{"compound": "ZrSn2S5Se", "space_group": "P3m1", "method": "PBE+D3(BJ)", "cell volume per atom [Å^3/atom]": 22.8}
{"compound": "ordered GaTe0.5S0.5", "space_group": "No. 69", "method": "DFT (r2SCAN)", "E_f [eV per atom]": -0.35}
{"compound": "ordered Ge0.5Si0.5O2", "space_group": "No. 4", "system": "-3.6% biaxial strain parallel to (100), zero out-of-plane strain", "method": "PET-OMat-S (machine-learned potential)", "total energy per atom referenced to zero strain [meV/atom]": 6.373, "average in-plane stress (tensile positive) [GPa]": -1.921}
{"compound": "NbMoN2", "space_group": "No. 164", "system": "at p = 5 GPa", "method": "DFT (LDA)", "near-Fermi-level density of states (DOS, window half-width ≈ 0.2 eV) [states/eV per atom]": 0.347}